Simulation summary

PBE0-D3(BJ)//ωB97X-D3(BJ) run on intermediate of the gas-phase silylation Pt(CH3)2(cod) + Si2H6 → Pt(SiH3)(CH3)(cod) + SiH3CH3, singlet, whose only reacting bonds are the old Pt-C and the new Pt-Si; cod: 1,5-cyclooctadiene (remark: not checked against measurements) finished: relative enthalpy at 298 K (vs. separated reactants) = -36.2 kJ mol⁻¹
RPBE//rev-vdW-DF2 run on adlayer of TiCp on Si-terminated C54-TiSi2(111), 1.82 nm² cell (remark: not checked against measurements; a forced packing, past saturation) finished: E_form per adsorbate (mean, 4.4 nm⁻², reference states Ti(s), CH4(g), H2(g)) = 5.84 eV
LC-ωPBE-D3(BJ)/SMD//B3LYP-D4 run on wet-etch step in which aqueous H2F3⁻ breaks the Si-O bond of the SiO2 cluster model Si(OSiH3)3-OH, 3 further explicit waters, etchant at 1 mol/L, associative path (remark: this method missed its lab check; the change with temperature is unreliable) finished: log10 of the Eyring rate constant per bond (s⁻¹) at 80 °C and 1 M etchant = 2.7
HSE06 on r2SCAN geometries run on In2O3 (Ia-3) with Sn on 3.12% of the In sites (9.5×10²⁰ cm⁻³), periodic array of neutral dopants, site beside 6 O, at the undoped r2SCAN lattice, site symmetry -3, no spin-orbit coupling (remark: not checked against measurements; another form is close in energy, and other methods may prefer it) finished: electron Fermi energy (E_F − E_c) with the donors replaced by host atoms and their electrons compensated by jellium = 1.230 eV
ωB97M-V//r2SCAN+rVV10 run on amorphous SiO2 with 4.1 OH per nm², carrying the product of O-H* + Mo(cht)(CO)3 → O-Mo(CO)3(cht·H)*, reaction Mo(CO)3(cht·H)* + H2 → Mo(CO)2(cht·H)(H2)* + CO, 1.45 nm² cell (remark: not checked against measurements; from a constrained structure, not a true saddle; one patch of a glass that a learned potential made; the slab has a lower form) finished: reaction barrier from the adsorbed state = 0.89 eV, ΔE‡ relative to the separated reactants = 0.70 eV
detailed balance with unit sticking on r2SCAN+rVV10//rev-vdW-DF2 run on Co(CH2CHCH2)(CO)3 surface species on a CoSi2(111) slab with silicon termination (remark: the same calculation in rev-vdW-DF2 missed its lab check on binding energies; an adsorbed state has a lower form, perhaps behind a barrier) finished: desorption rate constant at 200 °C, log10(k/s⁻¹) = 11.3, desorption rate constant at 300 °C, log10(k/s⁻¹) = 12.2, desorption rate constant at 400 °C, log10(k/s⁻¹) = 12.9
hybrid DFT (HSE06) run on dangling bond of a carbon antisite (top-layer silicon site, bonded to three carbon atoms) near the polar-face 4H-SiC–SiO2 interface of model 4, 0.9 Å into the 4H-SiC from interface 1, the Si face, (0001), of 4H-SiC against SiO2, total charge +1, reaction: C-H + H on an anion → bare C + H2 (remark: one path at one site in one model; this method missed its lab check) finished: activation energy of the reverse reaction = 0.96 eV
PBE0-D3(BJ)//ωB97X-D3(BJ) run on the reactant complex of the gas-phase abstraction RuF5 + SiCl3 → RuF4 + SiCl3F, quintet (remark: not checked against measurements) finished: relative enthalpy at 298 K (vs. separated reactants) = -74.4 kJ mol⁻¹
r2SCAN+rVV10 run on bare Cu(111), inhibitor layer of 1,3-diisopropylimidazol-2-ylidene (bound by IiPr → IiPr*), 1.48 nm² cell (remark: this method missed its lab check on layers' densities and losses) finished: saturation uptake per unit area, until sites run out or further molecules gain over 0.5 eV less than the first = 1.3 molecules per nm²
HSE06 on r2SCAN geometries run on non-crystalline In–Ga–Zn oxide with [In]:[Ga]:[Zn] = 1:2:1, Zn atom (bonded to 5 O; 2.67 Å from the defect) at interstitial H (charge +1; as a hydroxyl; nearest metals Ga at 2.4 Å, Zn at 2.7 Å, In at 2.7 Å, Ga at 2.8 Å and In at 3.0 Å) (remark: such values missed their lab check; a learned potential made the glass; the sign means little, as η is near 1) finished: ⁶⁷Zn C_Q = 15.3 MHz
DFT (r2SCAN) run on polar orthorhombic Hf0.5Zr0.5O2 with Ce substituting for 6.25% of the cations, clamped to the polar phase's (111) plane at -3% biaxial strain, in its own lowest orientation, one quasi-random Hf15Zr15Ce2O64 cell (remark: not checked against measurements) finished: ΔE vs. polar Pca21 film = -0.7 meV per formula unit
scalar-relativistic Hartree-Fock run on isolated neutral Sc–W atom pair, lowest electronic state found, relative to the separate atoms (remark: not checked against measurements; lacks spin-orbit coupling, which matters here) finished: interaction potential at an internuclear distance of 1 Å = 142.1 eV, interaction potential at an internuclear distance of 1.1 Å = 90.78 eV, interaction potential at an internuclear distance of 1.2 Å = 58.80 eV, interaction potential at an internuclear distance of 1.3 Å = 38.26 eV, interaction potential at an internuclear distance of 1.4 Å = 24.91 eV, interaction potential at an internuclear distance of 1.5 Å = 16.17 eV
HSE06 on r2SCAN geometries run on amorphous InGaZnO4 with a low mass density of 5.24 g cm⁻³, O atom (bonded to 1 In, 1 Ga and 1 Zn; 3.52 Å from the defect) at an O vacancy (charge +2; the missing O was bonded to 1 In, 1 Ga and 1 Zn; nearest metals In at 2.2 Å, Zn at 2.7 Å, Ga at 2.8 Å, Zn at 3.0 Å and Zn at 3.2 Å) (remark: such values missed their lab check; a learned potential made the glass) finished: ¹⁷O quadrupolar coupling constant C_Q = -4.73 MHz
r2SCAN+rVV10 run on W(110)/w-GaN(0001)/W(110) capacitor in short circuit, 8 cation planes thick, bcc W strained to fit the film, single domain (remark: the same calculation in HSE06 missed its lab check; an interface reacted; a band edge is near the Fermi level in r2SCAN+rVV10, so carriers may spill into the film; in GaN, electron barriers came out too high and hole barriers too low) finished: n-type Schottky barrier with polarisation pointing away from the interface = 0.28 eV, E_C − E_F at the interface that the polarisation points towards = 1.35 eV, depth of the valence-band maximum below the electrode Fermi level (P away from the interface) = 2.02 eV, hole injection barrier at the electrode to which the polarization points = 0.95 eV
PBEsol (partly with r2SCAN force constants) + T-matrix and Boltzmann transport run on 4H-silicon carbide in #186, chromium incorporated on the carbon sublattice (Cr_C), 4H polytype, quasi-cubic (k) C site, charge +1, 3 unpaired electrons, Cr relaxed off the site, like an interstitial beside a vacancy, no free-carrier scattering, 1e20 defects/cm³, averaged over directions (remark: the same calculation in r2SCAN missed its lab check on dopants that give free carriers; the defect's scattering is probably a little low; leaves out scattering by the defect's spin or reorientation; from a small supercell, whose images affect the defect strongly) finished: κ_lat at 300 K with boundary scattering (L = 20 nm) = 21.1 W/m-K, κ_lat at 300 K with boundary scattering (L = 100 nm) = 39.2 W/m-K, κ_lat at 300 K with boundary scattering (L = 1000 nm) = 62.2 W/m-K
ωB97M-V//ωB97X-D3(BJ) run on gas-phase dissociative ionization e⁻ + MeC≡CMe → CH3CCCH2⁺ + H + 2 e⁻, parent molecule: 2-butyne finished: 0 K thermochemical threshold energy = 11.62 eV